According to r²SCAN, VCoNi in Cmcm has a lightness (L*) of 84, an a* coordinate in CIELAB color space of -1, a b* value of 2 and a metric chroma C*ab of 2.